Task: estimate the optPBE-vdW result for Lu$_4$SeS$_3$ (Cmmm) (at the lattice parameters of Sc$_4$SeS$_3$).
Answer: electronic DOS in a window of about ±0.2 eV centered on the Fermi energy 0.332 states/eV per atom

Q: What does r2SCAN give for Cd3SeTe2 (C2/c)?
A: The electronic DOS in a window of about ±0.4 eV centered on the Fermi energy is 0.254 states/eV per atom.

Q: What does HSE06 give for Co$_3$Si (cobalt silicide) (Pm-3m) (alternating spin-up and spin-down (111) planes)?
A: The electronic DOS in a window of about ±0.4 eV centered on the Fermi energy is 0.231 states/eV per atom and the maximum local spin moment is 1.194 Bohr magnetons.

Task: estimate the r2SCAN result for Ta$_2$Nb$_4$As$_3$Bi$_3$ (Cm).
Answer: lattice constant a 12.89 Å, unit-cell parameter b 3.608 Å, cell parameter along the c axis 10.89 Å, mass density 10.84 g/cm3, mean nearest-neighbour distance 2.684 Å and lattice parameter β (conventional cell) 106.4 °

Task: estimate the HSE06 result for TiNbSn$_2$As$_2$ (titanium niobium tin arsenide) (P4mm).
Answer: average volume per atom 20 Å³/atom

Task: estimate the HSE06 result for TaRu2P2 (P-3m1).
Answer: electronic DOS in a window of about ±0.2 eV centered on the Fermi energy 0.443 states/eV per atom

Task: estimate the HSE06+D3(BJ) result for C$_2$H$_7$N$_3$O$_2$ (P-1) (at p = 2 GPa).
Answer: average electron effective mass 2.80 m0

Q: What does r2SCAN give for CaAuAs (calcium gold arsenide) (P-6m2)?
A: The Debye temperature Θ$_D$ from the average sound velocity is 227.1 K.